Computed values

Task: estimate the DFT (PBEsol) result for a neutral Ni antisite on the Ag site in NiAgS4 in P2/c, no. 13 (24-atom host supercell).
Answer: DOS within ~0.4 eV of EF 0.509 states/eV per atom

Task: estimate the HSE12 result for the Sr4GaBi (110) surface in C2/c, no. 15 (slab thickness = 15.1 Å).
Answer: calculated bandgap energy 0.00 eV

Q: What does DFT (PBEsol) give for KInIBr2 in P1?
A: The cell volume per atom is 37.5 A^3/atom.

Q: What does WC give for the IrPTe (100) surface in Pmn2_1, no. 31 (slab thickness = 9.6 Å) (remark: doubtful: it includes the strain energy of another functional's geometry)?
A: The γ_surf is 1.57 J m⁻².

Task: estimate the r2SCAN meta-GGA result for the (110) surface of Tl2Cu2GeTe4 in Fmm2 (16.5 Å film).
Answer: ionization energy 5.01 eV

Task: estimate the r2SCAN+D3(BJ)-ATM result for the ordered Hg0.75Zn0.25Te (100) surface in I-42m, no. 121 (slab thickness = 9.6 Å).
Answer: ionization energy 5.42 eV

Q: What does r2SCAN meta-GGA give for a neutral Al vacancy in In4AlSb5 in I-4 (40-atom cell, from the pure elements) (remark: doubtful)?
A: The defect formation enthalpy ΔHf is 2.66 eV.

Q: What does DFT (PBEsol) give for the (100) surface of CoCrAs2 in Pmn21 (10.4 Å film)?
A: The mean nearest-neighbour (NN) spacing is 2.319 angstrom, the slab thickness d between the centres of the outermost atoms is 8.725 angstrom and the smallest interatomic separation is 2.209 angstrom.